Calculated properties

compound; symmetry; case; functional; remark; result
amorphous SiO2 with 4.1 Si-CH3 per nm²; -; "Sn atom (in a molecule with no bond to the surface; bonded to 4 N) of intact adsorbed Sn(NMe2)4, coverage 0.69 per nm²"; PBEsol ΔSCF on r2SCAN+rVV10 geometries; "not checked against measurements; one small patch, and a learned potential made the glass"; core-level Sn 3d5/2 binding-energy shift (relative to Sn bonded to 4 N in gaseous Sn(NMe2)4) -0.62 eV
(31-40)-plane 180° domain wall of wz-CuI; -; IDB*-type boundary kinked every 3½ cells, advancing by displacement of its kinks; DFT (PBEsol); not checked against measurements; polarization change across the domain wall 53.7 μC/cm²
Ge–Ge bond oxidation in GeH(GeH3)F-GeH3 (a germanium cluster model) by H2O2 in aqueous solution; -; with 3 extra water molecules treated explicitly, 1 mol L⁻¹ etchant, oxidation via a multistep mechanism; ωB97M-V/C-PCM//B3LYP-D4; this method missed its lab check; "Gibbs energy change ΔG for forming the prereaction complex from the separated reactants at 25 °C 41.0 kJ mol⁻¹; Gibbs free energy of the intermediate (adduct) relative to the separated reactants at 25 °C 80.4 kJ mol⁻¹; Gibbs energy of the second transition state relative to the separated reactants (2 Ge-O bonds form, Ge-Ge breaks and O-O breaks, 25 °C) 135.6 kJ/mol; product-complex free energy at 25 °C, referenced to the free reactants -335.5 kJ mol⁻¹"
Ag; Fm-3m; substitutional Sc on the Ag site at the maximum of the generalized stacking fault energy (GSFE) curve for 1/6[11-2] slip on the (111) plane; r2SCAN meta-GGA; -; "Bader charge of Sc at the site nearest the fault plane 1.60 e; nearest-neighbor distance of Sc on the site nearest the fault plane 2.861 angstrom; Bader charge of Sc far from the fault 1.60 e; nearest-neighbor distance of Sc far from the fault 2.916 angstrom; relaxation volume far from the fault 3.4 Å3"
α-Al2O3; R-3c; ruthenium replacing aluminum (RuAl), global-minimum configuration found for each charge state; DD-r2SCAN; not checked against measurements; "acceptor ionization energy (0/−1) 5.44 eV; pressure dependence of the (0/-1) level above EV, d(ET − EV)/dP 10 meV/GPa; pressure dependence of the (0/-1) level depth below EC, d(EC − ET)/dP 40 meV/GPa"
Th at the Σ5 (310)[001] symmetric tilt grain boundary in fcc Ir; -; one solute atom per 0.94 nm²; RPBE; only its sign in r2SCAN was checked against measurements; Rice-Wang strengthening energy per solute atom (positive = strengthening, negative = embrittling), solute in its most stable site on either fracture surface -1.06 eV
ordered InAs0.25P0.75; P-43m; boron interstitial (B_i), ordered alloy; r2SCAN+rVV10 with HSE06 band edges; "a charge may not be stable; a lower state may be missing; a further charge may be stable"; q_max (stable charge states) 3 e
Pd3In; Pm-3m; r2SCAN-optimized geometry; HSE06 hybrid DFT; -; "G/A (ballistic) across (001) 0.664 ×10¹⁵ S/m²; G/A (ballistic) across (110) 0.673 ×10¹⁵ S/m²; G/A (ballistic) across (111) 0.667 ×10¹⁵ S/m²"
bare (110) face of tungsten; -; butanal adsorbed, surface cell area 1.13 nm²; r2SCAN+rVV10; -; energy change on adsorption of the intact molecule (negative if bound) -2.76 eV
diamond cubic Si; Fd-3m; titanium substitutional (TiSi), global-minimum configuration found for each charge state; HSE06 hybrid DFT; -; "Ω_rel for q = -1 with EF at the valence-band maximum 10.2 Å3; ΔV_rel (q = -1, EF = EC) 13.0 Å3; lower bound over defect orientations of the formation energy change per unit tensile biaxial strain in the (001) plane, charge -1, Fermi level at VBM -95 meV/%; biaxial strain coefficient of the defect formation energy ((001) plane, tensile positive), highest value over all orientations, charge state -1, Fermi energy at the valence-band edge -46 meV/%; strain derivative of the defect formation energy for uniaxial stress along [110] (tensile strain positive), charge state -1, EF at the VBM, minimum over defect orientations -44 meV/%; maximum strain derivative of the defect formation energy over orientations, uniaxial tension along [110], charge state -1, Fermi level at the VBM -21 meV/%"
Cd–Ir pair (neutral atoms, isolated); -; lowest electronic state found, head-on collision, vs. center-of-mass energy; scalar-relativistic CCSD(T); "not checked against measurements; lacks spin-orbit coupling, which matters here"; "distance of closest approach at 1 eV 2.143 angstrom; distance of closest approach at 3 eV 1.984 angstrom; distance of closest approach at 10 eV 1.768 angstrom; distance of closest approach at 30 eV 1.523 angstrom; distance of closest approach at 100 eV 1.241 angstrom"
reaction Mo(N(CH3)2)4* + O* → Mo(CH3NCH2)(N(CH3)2)3* + OH* on Mo(111); -; -; harmonic transition-state theory on r2SCAN+rVV10//rev-vdW-DF2; the same calculation in rev-vdW-DF2 missed its lab check on barriers; "log10 of the forward rate constant in site⁻¹ s⁻¹ at 200 °C and unit coverages 7.2; log10 of the forward rate constant in site⁻¹ s⁻¹ at 300 °C and unit coverages 8.1; log10 of the forward rate constant in site⁻¹ s⁻¹ at 400 °C and unit coverages 8.8; log10 of the site-normalized backward rate constant in s⁻¹ at unit coverages, 300 °C 3.2"
Al(C2H5)Br* decomposition to AlBr* + C2H5* on an Al-terminated γ-TiAl(110) slab; -; -; optB88-vdW//rev-vdW-DF2; this method puts whole depositions too far uphill; ΔE_rxn (species adsorbed separately) 0.34 eV
beta-Si3N4; -; silver replacing silicon (AgSi), net magnetization 3 μB (q = 0), 2 μB (q = -1); DD-r2SCAN; -; "acceptor ionization energy (0/−1) 1.43 eV; acceptor level (0/−1) below Ec 5.52 eV"
non-crystalline In-Ga oxide of metal composition In:Ga = 1:5; -; O atom (bonded to 1 In and 2 Ga at 1.83 to 2.16 Å), quenched sample no. 1, free of defects; r2SCAN meta-GGA; "such values missed their lab check; a learned potential made the glass"; "¹⁷O NMR quadrupolar coupling parameter C_Q 4.59 MHz; ηQ 0.87"
CrB-type ZrSi; -; -; r2SCAN+rVV10//rev-vdW-DF2; -; formation enthalpy at 298 K including harmonic vibrational contributions -1.012 eV/atom
a-InGaZnO4 at a low density of 4.75 g/cm³; -; "O atom (bonded to 1 In and 2 Ga; 2.71 Å from the defect) at interstitial H (charge -1; as a hydroxyl; nearest metals Zn at 2.3 Å, Ga at 2.3 Å, In at 2.6 Å, In at 2.8 Å and In at 2.8 Å)"; r2SCAN meta-GGA; "such values missed their lab check; a learned potential made the glass; it may ionize in a larger cell; metals trap two of the electrons, and in HSE06 such forms are almost never as stable as charge +1; includes a lasting rearrangement of the glass"; "¹⁷O NMR quadrupolar coupling parameter C_Q 5.43 MHz; ηQ 0.48"
adsorbed SiCl2 on the Si-terminated (011) surface of MnP-type RhSi (axis convention b < a < c); -; -; rev-vdW-DF2; this method missed its lab check on binding energies; "harmonic ΔG_ads at 200 °C, 10 Pa -1.39 eV; harmonic ΔG_ads at 300 °C, 10 Pa -1.14 eV; harmonic ΔG_ads at 400 °C, 10 Pa -0.88 eV"
the gas-phase dissociation CH3CHFCH3 → CH3CFCH3 + H; -; parent molecule: 2-fluoropropane; PBE0-D3(BJ)//ωB97X-D3(BJ); not checked against measurements; BDE at 0 K 3.92 eV
organosilicate glass (SiCOH) with one methyl group to three Si (modelled as Si30C10O55H30); -; one N2 molecule, at one cell's bottleneck, centred 0.53 Å from the nearest atom of the undisturbed glass, closest contact N to H 2.46 Å; PBE0-D3(BJ) on r2SCAN+rVV10 geometries; "not checked against measurements; the glass is a bond-switching model"; "permeation activation energy EP (maximum along the most favorable pathway through the glass, measured from the free gas) 0.62 eV; diffusion energy barrier ΔE_diff (top of the easiest pathway through the glass, with the lowest-energy site as zero) 0.89 eV"
ferroelectric LiTaO3; -; antimony replacing tantalum (SbTa), dopant-favourable growth limit, (Δμ_Sb, Δμ_Ta) = (-3.04, -8.51) eV with respect to the elements; r2SCAN with HSE06 band edges + a polaron self-interaction correction; not checked against measurements; formation energy at the VBM for charge state +1 -0.85 eV
vacuum-separated Hf0.5Zr0.5O2 (010) slab containing 6 cation layers and constructed from the monoclinic structure (space group P21/c); -; alternating Hf/Zr layers, 1 × (3 O → 2 N) substitution per face per 27 Å² cell; r2SCAN+rVV10; not checked against measurements; "average M–N_4c bond length at the lower-vacuum-level surface 2.15 angstrom; average net charge from Bader partitioning for nitrogen bonded to 4 cations at the surface with the lower vacuum energy level -1.71 e; average M–O_2c bond length at the lower-vacuum-level surface 1.99 angstrom; average net charge from Bader partitioning for oxygen bonded to 2 cations at the surface with the lower vacuum energy level -1.28 e; average M–O_4c bond length at the lower-vacuum-level surface 2.20 angstrom; average net charge from Bader partitioning for oxygen bonded to 4 cations at the surface with the lower vacuum energy level -1.38 e"
substitutional N on the O site in amorphous In-Ga-O (In:Ga = 2:1); -; -; r2SCAN meta-GGA; "a learned potential made the glass; not checked against measurements, and a related check on crystals missed; a single hole may be bound too weakly"; standard deviation over sites of the effective correlation energy U 0.55 eV
vacant Ti site in amorphous Ti47N33O20; -; mean value over the sites sampled; r2SCAN meta-GGA; "not checked against measurements; a learned potential made the glass; sites were chosen for an easy hop of the host's atom"; formation energy under Ti-rich conditions (μ_Ti set to bulk Ti) 2.36 eV
an isolated pair of neutral C and Ge atoms; -; lowest electronic state found; scalar-relativistic r2SCAN; -; "ε_HOMO(R = 0.125 Å) -2.85 eV; ε_HOMO(R = 0.15 Å) -3.67 eV; ε_HOMO(R = 0.2 Å) -3.97 eV; ε_HOMO(R = 0.25 Å) -3.78 eV; ε_HOMO(R = 0.3 Å) -3.63 eV; ε_HOMO(R = 0.35 Å) -3.92 eV"
non-crystalline In-Zn oxide of metal composition In:Zn = 1:1; -; "O atom (bonded to 3 In; to 3 In and 1 Zn without the defect; 3.07 Å from the defect) at an O vacancy holding two H (charge +2; as one H on metal and a hydroxyl; the missing O was bonded to 2 In and 1 Zn; nearest metals Zn at 1.9 Å, In at 2.0 Å, In at 2.3 Å, In at 3.2 Å and In at 3.4 Å)"; r2SCAN meta-GGA; "such values missed their lab check; a learned potential made the glass"; "¹⁷O NMR quadrupolar coupling parameter C_Q 5.26 MHz; ηQ 0.52"
the reaction [RuF5]2(g) + 11/2 SiH3N(CH3)2(g) → Ru2Si3(s) + 5/2 SiF4(g) + 11/2 CH3NCH2(g) + 11 H2(g); -; -; rev-vdW-DF2; this method missed its lab check, putting depositions too far uphill; "reaction energy (electronic) -15.26 eV; Gibbs free energy of reaction at 200 °C and 1 bar partial pressure of each gas -23.69 eV; Gibbs free energy of reaction at 300 °C and 1 bar partial pressure of each gas -25.17 eV; Gibbs free energy of reaction at 400 °C and 1 bar partial pressure of each gas -26.67 eV"
H-transfer step from adsorbed COH to the Ru(10-11) surface, COH* → CO* + H*; -; -; optB88-vdW//rev-vdW-DF2; the same calculation in rev-vdW-DF2 missed its lab check; activation energy (Ea) relative to the adsorbed reactant state 1.02 eV
gaseous SiF4(NH3)⁺; -; doublet, in loosely held pieces, cation of: amminetetrafluorosilicon; ωB97X-D3(BJ); -; "Hirshfeld charge q(Si) 0.73 e; Hirshfeld charge per F atom -0.15 e; Hirshfeld spin on Si 0.00; Hirshfeld ρs per F atom 0.00"
aqueous-phase reaction between Si(OH)2(OSiH3)(CH2CH2CH3) and HF forming SiF(OH)2(CH2CH2CH3) and SiH3(OH); -; purely implicit solvation in pure water, undissociated molecules at 1 M; DLPNO-CCSD(T)/CBS//B3LYP-D4 plus ωB97M-V/SMD solvation; "checked against only a few measurements; the continuum hydrates HF too weakly"; reaction free energy at 25 °C -30.7 kJ mol⁻¹
TiO2 in its rutile form; -; (110) film at +3% biaxial strain, space group Ima2, the ideal rutile cell's axes a ≤ b; r2SCAN+rVV10; "not checked against measurements; undoped rutile TiO2 comes out much too soft"; "average polar displacement of Ti along a 0.000 angstrom; avg. Ti polar shift ∥ b 0.000 angstrom; average polar shift of Ti in the c direction 0.045 angstrom"
non-crystalline Ga-Zn oxide of metal composition Ga:Zn = 5:1; -; "O atom (bonded to 2 Ga and 1 Zn; 3.58 Å from the defect) at an O vacancy (charge +2; the missing O was bonded to 1 Ga and 2 Zn; nearest metals Ga at 2.3 Å, Zn at 2.9 Å, Ga at 2.9 Å, Zn at 2.9 Å and Ga at 3.3 Å)"; HSE06 on r2SCAN geometries; "such values missed their lab check; a learned potential made the glass"; ¹⁷O NMR quadrupolar coupling parameter C_Q 5.42 MHz